DFT results

Rh4BiP3S4 (space group R3) by PBE0 (remark: doubtful: it includes the strain energy of another functional's geometry) -> enthalpy of mixing ΔH_mix from the P213 end members RhBiS and RhPS 97.19 meV atom⁻¹
Na2BeGeCl6 (space group R3) by DFT (r2SCAN) -> bulk modulus B 17 GPa
Pt7Cu (space group Fm-3m), Ag_{Cu} center, site fraction 1/4 by hybrid DFT (HSE06) (remark: doubtful: it includes the strain energy of another functional's geometry) -> substitution energy 0.68 eV
Sr4Mg3Zn2, (110) film, about 8 Å thick (on the ordered crystal's own axes) by DFT (PBEsol) -> work function φ 2.68 eV
Cd2SeTe (space group Pmn2_1), (100) surface plane, thickness t = 6.7 Å by DFT-LDA -> electron affinity 4.05 eV
Rh2CuAl8 (space group C2/m) by PET-MAD-S 1.6 (machine-learned potential) (remark: without LO-TO splitting) -> highest Γ-point phonon frequency 506 cm⁻¹
HfZr5O6 (space group P-62m) by SCAN (remark: doubtful: it includes the strain energy of another functional's geometry) -> enthalpy of mixing ΔH_mix from the P-62m end members ZrO and HfO -5.637 meV atom⁻¹
BaZn2InSn (space group P4/nmm), (100) surface plane, thickness t = 7.0 Å by r2SCAN+SOC -> work function φ 3.48 eV
Zn3PBrI2 (space group Pm), Ge_{P} center, site fraction 1/4 by DFT (r2SCAN) -> substitution energy 2.29 eV
Zr4MoIn3 (space group P4/mmm), neutral Mo interstitial, 32-atom cell by DFT (r2SCAN) -> largest displacement of a host atom 0.510 Å
AgCu3 (space group P4/nmm), (100) surface plane, thickness t = 8.2 Å by SG4 (remark: doubtful: it includes the strain energy of another functional's geometry) -> surface energy 1.62 J/m2
CoCu5Al (space group R3m) by DFT (r2SCAN) -> formation energy from the elements 0.03 eV atom⁻¹